Computed values

## gas-phase ion-pair formation e⁻ + Co(C2Me2)(CO)2(NO) → Co(CO)2(NO)⁻ + MeC≡CMe⁺ + e⁻, C2Me2: 2-butyne
r2SCAN-D4//ωB97X-D3(BJ) results
remark: not checked against measurements
thermochemical threshold energy at 0 K: 8.20 eV

## gas-phase ion-pair formation e⁻ + VPhCl3 → VPhCl2⁺ (rearranged) + Cl⁻ + e⁻
B2GP-PLYP-D3(BJ)//ωB97X-D3(BJ) results
remark: not checked against measurements
thermochemical threshold energy at 0 K: 7.77 eV

## the gas-phase dissociative electron attachment e⁻ + AlCl2(NEt2) → AlCl2⁻ + NEt2
CCSD(T)//ωB97X-D3(BJ) results
remark: not checked against measurements
thermochemical threshold energy at 0 K: 1.70 eV

## gas-phase ion-pair formation e⁻ + Sc(OH)(OEt)2 → Sc(OH)(OEt)⁺ + OEt⁻ + e⁻
ωB97M-V//ωB97X-D3(BJ) results
remark: not checked against measurements
thermochemical threshold energy at 0 K: 9.04 eV

## gas-phase dissociative ionization e⁻ + MnCp(CO)2(PH3) → Mn(CO)2(PH3) + Cp⁺ + 2 e⁻
B2GP-PLYP-D3(BJ)//ωB97X-D3(BJ) results
remark: not checked against measurements; the double hybrid and the other functionals disagree; spin-contaminated
thermochemical threshold energy at 0 K: 14.76 eV

## the gas-phase dissociative ionization e⁻ + InCp3 → InCp2⁺ (rearranged) + Cp + 2 e⁻
B2GP-PLYP-D3(BJ)//ωB97X-D3(BJ) results
remark: not checked against measurements
thermochemical threshold energy at 0 K: 8.42 eV

## gas-phase dissociative ionization e⁻ + Cu(nacnac)(PF3) → Cu(nacnac)⁺ + PF3 + 2 e⁻, nacnac: N,N'-dimethyl-2,4-pentanediiminato
r2SCAN-D4//ωB97X-D3(BJ) results
remark: not checked against measurements
thermochemical threshold energy at 0 K: 8.27 eV

## dissociative electron ionization of gas-phase ScCl₃(thf) in which the charge goes to the released oxolane, with neutral ScCl₃ and 2 outgoing electrons, thf: tetrahydrofuran
ωB97M-V//ωB97X-D3(BJ) results
remark: not checked against measurements
thermochemical threshold energy at 0 K: 10.89 eV

## gas-phase dissociative ionization e⁻ + ScCl3(NCMe) → ScCl3 + MeCN⁺ + 2 e⁻, NCMe: acetonitrile
CCSD(T)//ωB97X-D3(BJ) results
remark: not checked against measurements
thermochemical threshold energy at 0 K: 13.63 eV

## gas-phase dissociative electron attachment e⁻ + FeCpH(CO) → FeCp(CO)⁻ + H
CCSD(T)//ωB97X-D3(BJ) results
remark: not checked against measurements; some of this molecule's thresholds have a large triples correction
thermochemical threshold energy at 0 K: 1.61 eV

## the gas-phase dissociative electron attachment e⁻ + MgCp2(OH2) → MgCp2⁻ + H2O
ωB97M-V//ωB97X-D3(BJ) results
remark: not checked against measurements
thermochemical threshold energy at 0 K: 0.68 eV

## electron-impact appearance of O⁺ from gaseous WOCl₄(thf), with neutral WCl₄(thf) and 2 e⁻ as co-products, thf: tetrahydrofuran
ωB97M-V//ωB97X-D3(BJ) results
remark: not checked against measurements
thermochemical threshold energy at 0 K: 19.43 eV

## gas-phase dissociative electron attachment e⁻ + PH(NEtMe)2 → P(NEtMe)2⁻ + H
ωB97M-V//ωB97X-D3(BJ) results
remark: not checked against measurements
thermochemical threshold energy at 0 K: 2.65 eV

## gas-phase dissociative ionization e⁻ + LaCp2(SH) → LaCp2⁺ + SH + 2 e⁻
ωB97M-V//ωB97X-D3(BJ) results
remark: not checked against measurements
thermochemical threshold energy at 0 K: 8.67 eV

## gas-phase dissociative electron attachment e⁻ + Hf(OMe)4(py) → Hf(OMe)4⁻ + pyridine, py: pyridine
PBE0-D3(BJ)//ωB97X-D3(BJ) results
remark: not checked against measurements
thermochemical threshold energy at 0 K: 1.32 eV

## the gas-phase dissociative electron attachment e⁻ + GaCl2(iPr-amd) → GaCl(iPr-amd)⁻ + Cl, iPr-amd: N,N'-diisopropylacetamidinato
ωB97M-V//ωB97X-D3(BJ) results
remark: not checked against measurements
thermochemical threshold energy at 0 K: 2.67 eV

## the gas-phase dissociative ionization e⁻ + Cr(CO)5(NH3) → Cr(CO)5⁺ + NH3 + 2 e⁻
B2GP-PLYP-D3(BJ)//ωB97X-D3(BJ) results
remark: not checked against measurements; the double hybrid and the other functionals disagree; a ground state's spin is unsure
thermochemical threshold energy at 0 K: 10.27 eV

## gas-phase ion-pair formation e⁻ + SiCl3(NMe2) → SiCl3⁻ + NMe2⁺ (rearranged) + e⁻
PBE0-D3(BJ)//ωB97X-D3(BJ) results
remark: not checked against measurements
thermochemical threshold energy at 0 K: 7.04 eV

## the gas-phase dissociative electron attachment e⁻ + SnCl2(NMe3) → SnCl(NMe3) + Cl⁻
CCSD(T)//ωB97X-D3(BJ) results
remark: not checked against measurements
thermochemical threshold energy at 0 K: 0.64 eV

## gas-phase dissociative electron attachment e⁻ + CoCp(NCMe) → Co(NCMe)⁻ (as loosely held pieces) + Cp, NCMe: acetonitrile
r2SCAN-D4//ωB97X-D3(BJ) results
remark: not checked against measurements; a ground state's spin is unsure; another form is lower in this method
thermochemical threshold energy at 0 K: 3.47 eV

## the gas-phase dissociative ionization e⁻ + YEt2(NH2) → YEt(NH2)⁺ (rearranged) + C2H5 + 2 e⁻
CCSD(T)//ωB97X-D3(BJ) results
remark: not checked against measurements
thermochemical threshold energy at 0 K: 8.07 eV

## gas-phase ion-pair formation e⁻ + Y(NEtMe)2(OH) → Y(NEtMe)(OH)⁻ + NEtMe⁺ (rearranged) + e⁻
r2SCAN-D4//ωB97X-D3(BJ) results
remark: not checked against measurements
thermochemical threshold energy at 0 K: 8.05 eV

## gas-phase dissociative ionization e⁻ + SnCl2(PMe3) → SnCl(PMe3) + Cl⁺ + 2 e⁻
CCSD(T)//ωB97X-D3(BJ) results
remark: not checked against measurements
thermochemical threshold energy at 0 K: 16.89 eV

## the gas-phase ion-pair formation e⁻ + SnMe3(NMe2) → SnMe3⁻ + NMe2⁺ (rearranged) + e⁻
ωB97M-V//ωB97X-D3(BJ) results
remark: not checked against measurements
thermochemical threshold energy at 0 K: 6.91 eV